Relaxed structures from a DFT study of N on C's site at the Si core of the 30° Shockley partial in SiC (F-43m)

They can include metastable forms and reference structures, such as a clean host or a free molecule. Learned potentials proposed many of the starting structures, and made any amorphous part.

The defect in the dipole's cell (C287NSi288, charge +1), relaxed in r2SCAN:
576
Lattice="16.4965 -15.1155 0.7512 15.6266 15.1155 -0.6638 0 0 12.3218" pbc="T T T"
C 9.608 7.232 -0.273
Si 20.339 5.348 -0.168
C 20.322 7.225 -0.173
Si 11.405 7.852 -0.189
Si 22.091 7.86 -0.229
C 11.423 9.753 -0.168
C 16.853 2.197 -0.056
Si 13.272 2.825 -0.092
Si 18.615 2.831 -0.082
C 13.222 4.711 -0.143
C 18.572 4.714 -0.125
Si 15.003 5.337 -0.123
C 14.987 7.224 -0.133
Si 16.768 7.849 -0.129
C 16.772 9.736 -0.103
Si 13.224 10.367 -0.107
Si 18.55 10.361 -0.123
C 18.569 12.247 -0.071
Si 11.667 0.3 0.041
C 13.27 12.261 -0.036
Si 15.073 12.896 -0.018
C 9.974 -0.363 0.115
Si 9.988 -2.252 0.229
Si 20.631 -2.187 0.178
C 22.524 -5.325 0.318
C 24.331 -2.738 0.337
Si 8.253 -4.816 0.366
Si 24.318 -4.684 0.388
C 8.273 -2.996 0.361
C 6.463 -5.393 0.453
Si 4.707 -2.235 0.548
Si 26.147 -2.201 0.647
C 4.735 -0.338 0.658
Si 3.049 0.319 0.745
C 31.682 -0.322 0.845
Si 29.938 0.323 0.898
C 3.236 2.211 0.915
N 26.315 -0.279 0.961
Si 5.059 2.821 0.975
Si 26.525 2.904 1.138
C 5.098 4.715 1.058
C 24.765 2.329 1.242
C 26.546 4.765 1.169
Si 6.904 5.319 1.19
Si 8.708 7.871 1.241
C 7.368 -0.502 1.26
C 8.785 2.146 1.317
C 10.524 4.703 1.328
Si 22.993 5.389 1.284
C 22.984 7.254 1.295
Si 10.565 2.809 1.384
Si 21.268 2.848 1.398
C 15.903 4.711 1.426
C 21.236 4.728 1.363
Si 12.313 5.334 1.381
Si 17.676 5.34 1.415
C 12.304 7.228 1.364
C 17.658 7.223 1.407
Si 14.093 7.85 1.405
Si 19.432 7.85 1.378
C 14.106 9.742 1.432
C 19.431 9.73 1.399
Si 15.895 10.368 1.448
C 23.11 -0.311 1.479
Si 19.599 0.322 1.549
C 14.18 2.196 1.472
C 19.516 2.205 1.463
Si 15.95 2.825 1.472
C 15.934 12.259 1.51
Si 17.723 12.894 1.497
C 12.524 -0.325 1.619
C 17.846 -0.318 1.583
Si 9.001 0.269 1.571
Si 14.279 0.31 1.582
Si 24.728 0.534 1.612
C 14.403 -12.902 1.694
Si 16.191 -12.269 1.673
C 16.231 -10.381 1.732
Si 18.02 -9.753 1.743
Si 16.22 -4.719 1.738
C 16.174 -2.834 1.688
Si 12.609 -2.21 1.706
Si 17.942 -2.202 1.683
Si 12.693 -9.734 1.78
C 12.691 -7.857 1.797
C 18.032 -7.863 1.765
Si 14.466 -7.23 1.766
Si 19.82 -7.238 1.801
C 14.446 -5.347 1.753
C 19.813 -5.345 1.781
Si 10.888 -4.734 1.816
Si 21.598 -4.712 1.83
C 10.855 -2.853 1.781
C 21.561 -2.821 1.763
Si 7.359 -2.304 1.841
Si 23.333 -2.163 1.794
C 23.416 -7.883 1.919
Si 9.135 -7.247 1.897
C 9.125 -5.38 1.909
C 25.22 -5.326 1.964
Si 5.576 -4.764 2.009
C 5.589 -2.893 2.037
Si 27.023 -4.725 2.108
Si 5.798 0.274 2.115
C 27.059 -2.805 2.18
Si 28.891 -2.218 2.26
C 2.189 -0.326 2.278
Si 0.445 0.317 2.328
C 29.017 -0.321 2.404
Si 27.316 0.341 2.543
C 5.988 2.154 2.506
C 27.376 2.22 2.643
Si 25.662 5.388 2.732
Si 7.816 2.744 2.781
Si 23.888 2.947 2.823
C 7.813 4.665 2.766
C 23.88 4.794 2.809
Si 9.606 5.32 2.841
C 9.608 7.231 2.808
C 22.166 2.223 2.937
C 13.219 4.708 2.938
Si 20.341 5.35 2.912
C 14.987 7.224 2.948
C 20.324 7.23 2.907
Si 11.402 7.856 2.889
Si 22.094 7.867 2.851
C 11.417 9.761 2.909
Si 22.224 0.335 3.04
C 11.482 2.184 2.966
C 16.856 2.198 3.023
Si 13.265 2.819 2.991
Si 18.617 2.832 2.998
C 18.574 4.715 2.954
Si 15.002 5.335 2.958
Si 16.769 7.851 2.952
C 16.777 9.74 2.977
Si 13.218 10.371 2.974
Si 18.559 10.366 2.957
C 13.257 12.267 3.045
C 18.6 12.258 3.008
C 15.192 -0.32 3.127
C 20.493 -0.311 3.114
Si 11.584 0.302 3.133
Si 16.944 0.313 3.108
Si 15.06 12.897 3.064
C 17.059 -12.904 3.203
Si 18.858 -12.274 3.214
C 13.511 -2.84 3.245
C 18.856 -2.832 3.248
Si 15.271 -2.205 3.216
C 9.79 -0.343 3.216
Si 13.537 -12.261 3.253
C 13.566 -10.377 3.304
C 18.905 -10.383 3.284
Si 20.702 -9.763 3.339
Si 15.349 -9.747 3.282
C 15.354 -7.861 3.302
Si 17.136 -7.234 3.302
C 11.786 -5.358 3.341
C 17.121 -5.346 3.288
Si 13.553 -4.722 3.294
Si 18.901 -4.719 3.304
Si 9.944 -2.219 3.314
Si 20.628 -2.195 3.265
C 10.033 -7.867 3.41
C 20.721 -7.865 3.355
Si 11.803 -7.234 3.35
Si 22.516 -7.241 3.432
C 22.522 -5.329 3.398
C 24.332 -2.75 3.413
C 6.456 -5.375 3.534
Si 8.218 -4.736 3.453
Si 24.316 -4.683 3.47
C 8.179 -2.818 3.453
Si 4.768 -2.243 3.624
Si 26.174 -2.192 3.739
C 4.946 -0.349 3.715
Si 3.147 0.303 3.808
C 31.65 -0.322 3.927
C 26.425 -0.322 4.044
Si 29.908 0.323 3.994
Si 24.78 0.523 3.967
C 3.26 2.198 3.989
Si 5.074 2.809 4.048
C 5.104 4.709 4.131
Si 26.535 2.905 4.228
C 24.782 2.335 4.337
C 26.552 4.768 4.25
Si 6.906 5.317 4.267
Si 8.707 7.87 4.321
C 8.75 2.127 4.417
C 10.517 4.694 4.411
C 21.235 4.728 4.443
Si 22.992 5.39 4.371
C 12.301 7.226 4.443
C 22.984 7.254 4.373
C 14.182 2.195 4.549
C 19.513 2.205 4.543
Si 10.551 2.796 4.471
Si 21.265 2.848 4.482
C 15.903 4.711 4.506
Si 12.309 5.33 4.461
Si 17.677 5.339 4.495
C 17.657 7.222 4.487
Si 14.092 7.85 4.484
Si 19.431 7.849 4.46
C 14.105 9.742 4.51
C 19.428 9.728 4.483
Si 15.894 10.368 4.526
C 23.203 -0.274 4.592
Si 14.283 0.309 4.644
Si 19.589 0.321 4.638
Si 15.952 2.825 4.551
C 15.933 12.26 4.583
Si 17.723 12.895 4.568
C 12.532 -0.328 4.667
C 17.839 -0.318 4.666
C 14.392 -12.901 4.775
Si 16.183 -12.268 4.754
C 16.228 -10.38 4.813
Si 18.017 -9.75 4.824
C 18.032 -7.86 4.846
Si 14.466 -7.229 4.848
C 14.446 -5.347 4.836
Si 16.22 -4.719 4.821
C 10.856 -2.858 4.836
C 16.172 -2.834 4.771
C 21.575 -2.809 4.844
Si 12.609 -2.212 4.773
Si 17.939 -2.203 4.766
Si 8.928 0.261 4.823
Si 12.695 -9.732 4.863
C 12.692 -7.855 4.88
Si 19.821 -7.235 4.882
C 19.815 -5.341 4.862
Si 10.889 -4.737 4.883
Si 21.603 -4.706 4.911
Si 23.361 -2.145 4.876
C 23.416 -7.886 4.998
Si 9.136 -7.249 4.958
C 9.126 -5.384 4.955
C 25.218 -5.33 5.046
Si 5.573 -4.769 5.101
Si 7.336 -2.297 5.103
Si 27.022 -4.729 5.199
C 5.577 -2.902 5.15
C 27.06 -2.834 5.283
C 2.199 -0.324 5.322
Si 28.879 -2.211 5.353
Si 0.449 0.316 5.385
Si 5.72 0.29 5.368
C 29.006 -0.316 5.521
Si 27.259 0.339 5.615
C 5.955 2.178 5.604
C 7.339 -0.49 5.682
C 27.378 2.229 5.734
C 7.807 4.673 5.848
Si 25.656 5.389 5.813
Si 7.797 2.759 5.872
Si 23.892 2.907 5.893
C 23.882 4.776 5.887
Si 9.604 5.321 5.922
C 9.607 7.23 5.888
Si 22.092 7.859 5.932
C 11.499 2.186 6.045
C 22.16 2.225 6.013
C 13.222 4.712 6.018
C 18.572 4.714 6.035
Si 15.003 5.337 6.038
Si 20.34 5.347 5.992
C 14.986 7.225 6.028
C 20.322 7.225 5.987
Si 16.767 7.85 6.032
Si 11.403 7.852 5.972
C 11.423 9.75 5.993
Si 18.549 10.361 6.038
Si 22.255 0.346 6.102
C 16.853 2.197 6.104
Si 13.271 2.825 6.069
Si 18.615 2.831 6.079
C 16.771 9.737 6.057
Si 13.22 10.369 6.054
C 18.568 12.247 6.09
C 13.267 12.262 6.125
Si 15.068 12.897 6.144
C 15.175 -0.319 6.21
C 20.504 -0.304 6.179
Si 11.667 0.3 6.202
Si 16.935 0.312 6.19
C 17.061 -12.904 6.277
Si 13.529 -12.262 6.34
Si 18.861 -12.276 6.288
C 13.501 -2.836 6.327
C 18.858 -2.83 6.327
Si 15.265 -2.204 6.297
Si 20.63 -2.188 6.339
C 9.974 -0.363 6.276
C 13.568 -10.376 6.386
C 18.906 -10.385 6.359
Si 20.704 -9.768 6.416
Si 15.348 -9.747 6.364
C 15.356 -7.861 6.383
C 20.721 -7.869 6.434
Si 11.799 -7.23 6.431
Si 17.137 -7.234 6.383
C 11.777 -5.351 6.423
C 17.122 -5.346 6.368
Si 13.547 -4.72 6.375
Si 18.902 -4.718 6.384
Si 9.988 -2.252 6.39
C 10.024 -7.855 6.49
Si 22.515 -7.243 6.511
C 22.519 -5.333 6.479
Si 8.253 -4.816 6.527
Si 24.313 -4.684 6.549
C 8.273 -2.996 6.521
C 24.321 -2.76 6.495
C 6.463 -5.393 6.613
Si 4.706 -2.235 6.709
Si 26.147 -2.177 6.816
C 4.733 -0.338 6.82
Si 3.047 0.319 6.906
C 31.681 -0.322 7.007
C 26.303 -0.288 7.12
Si 29.93 0.319 7.062
C 3.235 2.21 7.076
Si 5.058 2.82 7.136
C 5.097 4.714 7.22
Si 26.522 2.897 7.3
C 26.546 4.765 7.331
C 7.368 -0.502 7.42
C 24.751 2.346 7.415
Si 6.904 5.318 7.351
Si 22.994 5.389 7.445
Si 8.707 7.871 7.402
C 8.784 2.145 7.478
Si 10.565 2.809 7.545
C 10.524 4.702 7.489
C 21.236 4.728 7.524
Si 12.313 5.334 7.542
C 12.303 7.227 7.526
C 22.984 7.254 7.455
Si 19.433 7.85 7.539
C 23.088 -0.308 7.649
C 14.18 2.196 7.633
C 19.515 2.205 7.624
Si 15.95 2.825 7.633
Si 21.268 2.848 7.559
C 15.903 4.711 7.586
Si 17.677 5.339 7.576
C 17.658 7.223 7.567
Si 14.093 7.851 7.566
C 14.105 9.743 7.593
C 19.43 9.73 7.56
Si 15.893 10.368 7.608
C 17.845 -0.318 7.742
Si 9 0.269 7.732
Si 14.279 0.31 7.743
Si 19.597 0.321 7.709
Si 24.726 0.529 7.75
C 15.932 12.26 7.671
Si 17.721 12.894 7.658
Si 16.186 -12.27 7.835
C 16.173 -2.834 7.849
Si 17.941 -2.203 7.844
C 12.525 -0.325 7.78
C 14.4 -12.902 7.856
C 16.231 -10.382 7.893
Si 18.018 -9.754 7.904
Si 12.691 -9.735 7.941
C 18.032 -7.864 7.926
Si 14.466 -7.23 7.927
C 14.446 -5.347 7.914
C 19.811 -5.346 7.942
Si 16.22 -4.719 7.899
C 10.855 -2.853 7.942
C 21.557 -2.822 7.924
Si 12.609 -2.21 7.867
Si 23.33 -2.158 7.943
C 12.691 -7.857 7.959
Si 19.819 -7.239 7.961
Si 10.888 -4.734 7.977
Si 21.596 -4.713 7.99
Si 7.359 -2.304 8.002
C 23.415 -7.885 8.08
Si 9.136 -7.247 8.058
C 9.125 -5.381 8.07
C 25.219 -5.33 8.126
Si 5.576 -4.764 8.169
C 5.589 -2.893 8.198
Si 27.024 -4.729 8.273
Si 5.797 0.273 8.275
C 27.064 -2.832 8.352
Si 28.884 -2.217 8.425
C 2.187 -0.326 8.44
Si 0.442 0.316 8.49
C 29.025 -0.322 8.582
Si 27.295 0.326 8.674
C 5.988 2.154 8.666
C 27.376 2.223 8.811
Si 7.816 2.744 8.942
C 7.813 4.665 8.928
Si 25.661 5.386 8.893
Si 23.886 2.952 8.981
C 23.877 4.8 8.975
Si 9.606 5.319 9.002
C 9.608 7.23 8.969
Si 22.094 7.867 9.012
C 11.482 2.184 9.127
C 22.162 2.225 9.099
C 13.219 4.708 9.099
C 18.574 4.715 9.115
Si 15.002 5.335 9.119
Si 20.342 5.35 9.072
C 14.987 7.224 9.108
C 20.324 7.23 9.068
Si 11.403 7.853 9.053
Si 16.769 7.851 9.112
C 16.777 9.74 9.137
C 11.42 9.755 9.075
Si 13.218 10.369 9.136
Si 18.559 10.366 9.118
Si 22.216 0.335 9.195
C 16.856 2.198 9.184
Si 13.265 2.819 9.151
Si 18.617 2.832 9.159
C 13.259 12.264 9.209
C 18.6 12.258 9.169
Si 15.06 12.896 9.226
C 15.192 -0.32 9.288
C 20.484 -0.31 9.277
Si 11.584 0.302 9.294
Si 16.944 0.312 9.269
C 17.057 -12.904 9.364
Si 13.529 -12.263 9.415
Si 18.857 -12.275 9.375
C 18.905 -10.383 9.445
Si 15.348 -9.748 9.442
C 17.121 -5.347 9.449
C 13.511 -2.84 9.406
C 18.854 -2.832 9.41
Si 15.271 -2.205 9.377
Si 20.626 -2.194 9.423
C 9.79 -0.343 9.377
C 13.567 -10.377 9.466
Si 20.702 -9.763 9.5
C 15.355 -7.861 9.463
C 20.721 -7.865 9.516
Si 11.803 -7.234 9.511
Si 17.136 -7.234 9.463
C 11.786 -5.358 9.502
Si 13.553 -4.722 9.455
Si 18.901 -4.719 9.465
Si 9.944 -2.22 9.475
C 10.033 -7.868 9.572
Si 22.516 -7.24 9.592
C 22.522 -5.328 9.559
Si 8.218 -4.736 9.614
Si 24.316 -4.68 9.626
C 8.179 -2.819 9.613
C 24.33 -2.748 9.571
C 6.456 -5.375 9.695
Si 4.768 -2.243 9.785
Si 26.171 -2.189 9.889
C 4.946 -0.349 9.876
Si 3.148 0.303 9.968
C 31.65 -0.323 10.096
Si 29.906 0.32 10.148
Si 24.763 0.532 10.112
C 3.26 2.198 10.15
C 26.406 -0.319 10.237
Si 5.074 2.81 10.209
C 5.104 4.71 10.292
Si 26.532 2.902 10.382
C 26.552 4.766 10.415
Si 6.906 5.318 10.427
C 24.778 2.343 10.498
Si 22.991 5.392 10.533
C 22.983 7.256 10.536
Si 8.708 7.871 10.481
C 8.75 2.127 10.578
Si 10.551 2.795 10.632
Si 21.265 2.849 10.642
C 10.517 4.693 10.572
C 21.234 4.729 10.605
Si 12.31 5.329 10.623
C 12.302 7.224 10.605
C 17.657 7.222 10.648
Si 14.093 7.848 10.645
Si 19.432 7.849 10.62
C 19.428 9.728 10.644
C 14.182 2.195 10.71
C 19.512 2.205 10.705
Si 15.952 2.825 10.712
C 15.904 4.71 10.667
Si 17.677 5.339 10.656
C 14.107 9.74 10.672
Si 15.895 10.367 10.687
C 15.936 12.259 10.745
Si 17.725 12.895 10.729
C 12.532 -0.328 10.828
C 17.838 -0.318 10.829
C 23.193 -0.27 10.752
Si 14.283 0.309 10.805
Si 19.587 0.321 10.8
C 14.391 -12.903 10.938
Si 16.182 -12.269 10.915
C 16.172 -2.834 10.932
Si 12.609 -2.213 10.934
Si 17.939 -2.203 10.927
C 16.228 -10.381 10.974
Si 18.017 -9.75 10.985
Si 12.695 -9.733 11.022
C 12.692 -7.856 11.042
C 18.032 -7.86 11.007
Si 14.466 -7.23 11.009
Si 19.821 -7.235 11.042
C 14.446 -5.347 10.997
C 19.816 -5.34 11.023
Si 10.889 -4.737 11.044
Si 16.219 -4.719 10.981
C 10.856 -2.858 10.997
C 21.575 -2.808 11.005
Si 23.357 -2.134 11.025
Si 8.928 0.261 10.984
Si 9.136 -7.249 11.119
C 9.126 -5.384 11.116
Si 21.603 -4.704 11.069
C 23.416 -7.884 11.159
C 25.219 -5.325 11.206
Si 5.573 -4.769 11.262
C 5.577 -2.902 11.311
Si 7.337 -2.297 11.263
Si 27.024 -4.732 11.36
C 27.061 -2.82 11.447
Si 28.886 -2.216 11.513
C 2.201 -0.324 11.483
Si 0.453 0.316 11.545
Si 5.721 0.291 11.529
C 28.996 -0.319 11.693
C 7.34 -0.49 11.843
Si 27.265 0.341 11.755
C 5.955 2.178 11.765
C 27.37 2.214 11.904
Si 7.797 2.759 12.033
Si 23.892 2.907 12.046
C 7.807 4.673 12.009
Si 25.655 5.39 11.972
C 23.882 4.775 12.052
Si 9.604 5.321 12.083
C 11.499 2.186 12.206
C 22.162 2.226 12.176
C 20.506 -0.303 12.344
Si 22.255 0.347 12.256
C 17.062 -12.904 12.438
Si 18.862 -12.275 12.449
C 15.175 -0.319 12.371
Si 16.934 0.312 12.352
Si 13.531 -12.266 12.5
C 13.565 -10.38 12.547
C 18.907 -10.383 12.52
Si 15.348 -9.749 12.524
C 15.355 -7.862 12.544
Si 17.137 -7.234 12.544
C 17.123 -5.346 12.529
Si 13.547 -4.72 12.536
Si 18.903 -4.718 12.545
C 13.501 -2.836 12.488
C 18.859 -2.83 12.488
Si 15.264 -2.204 12.458
Si 20.705 -9.766 12.576
C 20.723 -7.866 12.595
Si 11.798 -7.23 12.592
C 11.777 -5.351 12.584
C 10.024 -7.855 12.652
Si 22.518 -7.241 12.672
